crystal & symmetry & method & result \\
\hline
NbVN₂ & P6̄, #174 & PET-OMat-S (machine-learned potential) & elastic constant C44 161.9 GPa; highest zone-centre vibration of the computed cell 686.5 cm⁻¹ \\
PtZnSn₂ & P3̄m1, #164 & PET-OMAD-S (machine-learned potential) & elastic constant C44 29.60 GPa; Poisson's ratio (Hill average) 0.371; longitudinal speed of sound in a polycrystal 3.320 km/s; transverse speed of sound in a polycrystal 1.505 km/s; elastic Debye temperature 183.8 K \\
ZrSe2 & P-3m1 & PET-OMat-S+D3(BJ) (machine-learned potential) & elastic constant C44 19.31 GPa; Poisson's ratio (Hill average) 0.212 \\
Ba4BiSb & I4mm & SevenNet-0 (machine-learned potential) & elastic constant C44 8.69 GPa \\